Computed values

r2SCAN predicts that a Zn atom (neighbours O at 1.85 and 1.96 Å; H at 1.55 Å; nearest metal In at 3.24 Å; 1.55 Å from the defect) at interstitial H (charge -1; as H on metal; nearest metals Zn at 1.6 Å, In at 2.5 Å, Zn at 2.7 Å, Zn at 3.0 Å and In at 3.1 Å) in amorphous InGaZnO4 of low density (4.75 g/cm³) (remark: not checked against measurements; a learned potential made the glass; usually not the lowest form at this charge; includes a lasting rearrangement of the glass; without the cell's charged background, about 0.2 eV higher per unit of positive charge; with the core hole its sign may differ) has a Zn 1s XPS binding energy shift (initial-state approximation) referenced to the mean of all Zn sites in the defect-free film of 0.95 eV and a change in the atom's initial-state Zn 1s binding energy on introducing the defect of 0.40 eV.